{"compound": "Cu32Hg15BeO64", "space_group": "I-4, no. 82", "method": "r²SCAN+U", "calculated band gap [eV]": 0.47}
{"compound": "AsPO4", "space_group": "Pnma, no. 62", "method": "HSE", "calculated band gap [eV]": 6.50}
{"compound": "HfZr3O8", "space_group": "P1, no. 1", "method": "DD-r²SCANH with spin-orbit coupling", "calculated band gap [eV]": 6.22}
{"compound": "AgAlGeSe4", "space_group": "I-4, no. 82", "method": "DD-RSH-CAM with spin-orbit coupling", "calculated band gap [eV]": 2.82, "measured": "AgAlGeSe4 (phase not stated): band gap 2.02 eV"}
{"compound": "pyrochlore Lu2Ti2O7", "space_group": "Fd-3m, no. 227", "method": "HSE", "calculated band gap [eV]": 4.35}
{"compound": "spinel ZnGa2O4", "space_group": "Fd-3m, no. 227", "method": "HSE", "calculated band gap [eV]": 4.36}
{"compound": "NdAsTe", "space_group": "Pnma, no. 62", "method": "r²SCANh", "remark": "4f levels left out", "calculated band gap [eV]": 0.55}
{"compound": "TiSi2O6", "space_group": "C2, no. 5", "method": "GW (G0W0 from r²SCAN)", "calculated band gap [eV]": 7.71}
{"compound": "Hg3BeSe4", "space_group": "I-42m", "method": "G0W0 with spin-orbit coupling", "calculated band gap [eV]": 0.65}
{"compound": "Ag2GeTe2Se", "space_group": "Imm2", "method": "r²SCAN+rVV10", "calculated band gap [eV]": 0.00}
{"compound": "BaGdO3", "space_group": "R-3c", "method": "r²SCAN", "calculated band gap [eV]": 0.00}
{"compound": "MgBe2As2", "space_group": "P-3m1", "method": "QSGW", "calculated band gap [eV]": 1.65}
{"compound": "ScAlTe3", "space_group": "Cmc21", "method": "HSE", "calculated band gap [eV]": 1.33}
{"compound": "CaMgO2", "space_group": "R-3m, no. 166", "method": "r²SCAN+rVV10", "calculated band gap [eV]": 4.97}
{"compound": "CaZn2As2", "space_group": "P-3m1", "method": "HSE", "calculated band gap [eV]": 1.29}
{"compound": "CuGa3P2Se2", "space_group": "P-4m2, no. 115", "method": "r²SCAN", "calculated band gap [eV]": 0.85}